First-principles data

Cu(Me-amd) adsorbed on Al/Cu-terminated η2-CuAl(001) (axes b < c < a), Me-amd: N,N'-dimethylacetamidinate
functional: detailed balance with unit sticking on r2SCAN+rVV10//rev-vdW-DF2
remark: the same calculation in rev-vdW-DF2 missed its lab check on binding energies
log10 of the desorption rate constant in s⁻¹ at 200 °C: -31.8
log10 of the desorption rate constant in s⁻¹ at 300 °C: -22.8
log10 of the desorption rate constant in s⁻¹ at 400 °C: -16.5

adsorbed IrF$_5$ on Ir(100)
functional: detailed balance with unit sticking on optB88-vdW//rev-vdW-DF2
remark: the same calculation in rev-vdW-DF2 missed its lab check on binding energies
log10 of the desorption rate constant in s⁻¹ at 200 °C: -25.4
log10 of the desorption rate constant in s⁻¹ at 300 °C: -17.8
log10 of the desorption rate constant in s⁻¹ at 400 °C: -12.4

adsorbed HCOOH on Rh(100)
functional: detailed balance with unit sticking on r2SCAN+rVV10//rev-vdW-DF2
remark: the same calculation in rev-vdW-DF2 missed its lab check on binding energies
log10 of the desorption rate constant in s⁻¹ at 200 °C: 6.1
log10 of the desorption rate constant in s⁻¹ at 300 °C: 7.8
log10 of the desorption rate constant in s⁻¹ at 400 °C: 9.0

CH$_3$NC(CH$_3$)NCH$_2$ on the Al-terminated (100) surface of NiAl
functional: detailed balance with unit sticking on rev-vdW-DF2
remark: this method missed its lab check on binding energies
log10 of the desorption rate constant in s⁻¹ at 200 °C: -24.7
log10 of the desorption rate constant in s⁻¹ at 300 °C: -17.0
log10 of the desorption rate constant in s⁻¹ at 400 °C: -11.6

CH$_3$Br* on Al-terminated D0₂₃ (tI16) ZrAl$_3$(110)
functional: detailed balance with unit sticking on optB88-vdW//rev-vdW-DF2
remark: the same calculation in rev-vdW-DF2 missed its lab check on binding energies
log10 of the desorption rate constant in s⁻¹ at 200 °C: 10.3
log10 of the desorption rate constant in s⁻¹ at 300 °C: 11.0
log10 of the desorption rate constant in s⁻¹ at 400 °C: 11.4

NiCl$_2$ surface species on NiSi(010) with Ni and Si in the outermost layer (axis lengths b < a < c)
functional: detailed balance with unit sticking on r2SCAN+rVV10//rev-vdW-DF2
remark: the same calculation in rev-vdW-DF2 missed its lab check on binding energies; some starts fell apart, so it may be short-lived
log10 of the desorption rate constant in s⁻¹ at 200 °C: -21.8
log10 of the desorption rate constant in s⁻¹ at 300 °C: -15.0
log10 of the desorption rate constant in s⁻¹ at 400 °C: -10.3

cyclo[CH$_2$CH$_2$CH$_2$CH$_2$CH$_2$]* on Co/Si-terminated CoSi$_2$(110)
functional: detailed balance with unit sticking on optB88-vdW//rev-vdW-DF2
remark: the same calculation in rev-vdW-DF2 missed its lab check on binding energies
log10 of the desorption rate constant in s⁻¹ at 200 °C: 9.8
log10 of the desorption rate constant in s⁻¹ at 300 °C: 10.8
log10 of the desorption rate constant in s⁻¹ at 400 °C: 11.5

CH$_2$CHCHCH$_2$ on the Al-terminated (10-11) surface of Ni$_2$Al$_3$
functional: detailed balance with unit sticking on rev-vdW-DF2
remark: this method missed its lab check on binding energies
log10 of the desorption rate constant in s⁻¹ at 200 °C: -8.7
log10 of the desorption rate constant in s⁻¹ at 300 °C: -4.0
log10 of the desorption rate constant in s⁻¹ at 400 °C: -0.8

SiH$_2$I$_2$* on ScSi(010) (Sc/Si termination, cell with c < a < b)
functional: detailed balance with unit sticking on RPBE//rev-vdW-DF2
remark: the same calculation in rev-vdW-DF2 missed its lab check on binding energies; an adsorbate has partly split; some starts fell apart, so it may be short-lived
log10 of the desorption rate constant in s⁻¹ at 200 °C: -7.0
log10 of the desorption rate constant in s⁻¹ at 300 °C: -2.9
log10 of the desorption rate constant in s⁻¹ at 400 °C: -0.1

Al(Me-amd)(CH3)2 adsorbed on Al-terminated RuAl(100), Me-amd: N,N'-dimethylacetamidinate
functional: detailed balance with unit sticking on rev-vdW-DF2
remark: this method missed its lab check on binding energies
log10 of the desorption rate constant in s⁻¹ at 200 °C: 2.9

MeCpH adsorbed on Hf/N-terminated HfN(100), MeCpH: 1-methylcyclopentadiene
functional: detailed balance with unit sticking on optB88-vdW//rev-vdW-DF2
remark: the same calculation in rev-vdW-DF2 missed its lab check on binding energies
log10 of the desorption rate constant in s⁻¹ at 200 °C: -1.6
log10 of the desorption rate constant in s⁻¹ at 300 °C: 1.9
log10 of the desorption rate constant in s⁻¹ at 400 °C: 4.2

adsorbed SiCl$_3$CH$_3$ on Co(0001)
functional: detailed balance with unit sticking on optB88-vdW//rev-vdW-DF2
remark: the same calculation in rev-vdW-DF2 missed its lab check on binding energies
log10 of the desorption rate constant in s⁻¹ at 200 °C: 10.3
log10 of the desorption rate constant in s⁻¹ at 300 °C: 11.2
log10 of the desorption rate constant in s⁻¹ at 400 °C: 11.8

CO$_2$ adsorbed on the Si-terminated HfSi(210) surface (b < c < a)
functional: detailed balance with unit sticking on RPBE//rev-vdW-DF2
remark: the same calculation in rev-vdW-DF2 missed its lab check on binding energies
log10 of the desorption rate constant in s⁻¹ at 200 °C: 10.5
log10 of the desorption rate constant in s⁻¹ at 300 °C: 11.5
log10 of the desorption rate constant in s⁻¹ at 400 °C: 12.2

SiBr2Cl2 adsorbed on Si-terminated ZrSi2(021) (axes c < a < b)
functional: detailed balance with unit sticking on r2SCAN+rVV10//rev-vdW-DF2
remark: the same calculation in rev-vdW-DF2 missed its lab check on binding energies
log10 of the desorption rate constant in s⁻¹ at 200 °C: 12.7
log10 of the desorption rate constant in s⁻¹ at 300 °C: 13.3
log10 of the desorption rate constant in s⁻¹ at 400 °C: 13.7

amidinate species AlH$_2$(Me-amd) adsorbed on a (111)-oriented nickel surface, Me-amd: N,N'-dimethylacetamidinate
functional: detailed balance with unit sticking on optB88-vdW//rev-vdW-DF2
remark: the same calculation in rev-vdW-DF2 missed its lab check on binding energies; some starts fell apart, so it may be short-lived
log10 of the desorption rate constant in s⁻¹ at 200 °C: -2.2
log10 of the desorption rate constant in s⁻¹ at 300 °C: 1.6

Al(iPr-amd)Cl2 adsorbed on Al/Cu-terminated θ-CuAl2(101), iPr-amd: N,N'-diisopropylacetamidinate
functional: detailed balance with unit sticking on rev-vdW-DF2
remark: this method missed its lab check on binding energies
log10 of the desorption rate constant in s⁻¹ at 200 °C: 8.3
log10 of the desorption rate constant in s⁻¹ at 300 °C: 10.2
log10 of the desorption rate constant in s⁻¹ at 400 °C: 11.6